Calculated properties

| Formula | System | Method | Remark | Difference of the Hf 4f binding energy from that of gaseous HfF4 (the solid's counted from the Fermi level, and the gas's from the vacuum level) [eV] |
|---|---|---|---|---|
| sandwich of non-crystalline HfO₂ between TiN(001) slabs (oxygen content raised by 5.2 atoms per nm²) | Hf atom (bonded to 7 O at 2.09 to 2.23 Å and 1 N at 2.66 Å; 2.6 Å into the amorphous HfO2 from the electrode's outer plane) in a stack | LAK ΔSCF on r2SCAN geometries | atoms' shifts narrowly missed their lab check; one small model of the interface; the stack has a lower, rebuilt form; the oxide's binding energies are probably too high | -8.69 |